Computed values

Within DFT (r2SCAN), orthorhombic CrLu2O12Th3 [Cmme, #67] is found to have a heat of formation of -3.57 eV per atom. MgCdBiSb3 [P1] was studied in r²SCAN+rVV10, where its heat of formation equals -0.10 eV per atom. As2S3 [P63cm] was studied in r²SCAN+rVV10, where its heat of formation equals -0.15 eV per atom. When As2S3 (orpiment, P21/c) is measured, the formation enthalpy is -22.156 kcal/mol (298 K). Within hybrid DFT (HSE06), rhombohedral Zn3N2 (trizinc dinitride) [R-3c, #167] is found to have a heat of formation of 0.13 eV per atom. In experiments on Zn3N2 (cubic D5_3 type, Ia-3), the formation enthalpy is -22.2 kJ/mol (298 K). Within HSE06+D3, rhombohedral CaCdSSe [R3m, #160] is found to have a heat of formation of -1.51 eV per atom. MgTeO3 [R-3] was studied in HSE06+D3, where its heat of formation equals -1.80 eV per atom. Within DFT (r2SCAN), orthorhombic MgO3Zn2 [Imm2, #44] is found to have a heat of formation of -2.04 eV per atom. monoclinic AsCd2Sb3Sn2 [C2, #5] was studied in HSE06+D3, where its heat of formation equals -0.03 eV per atom.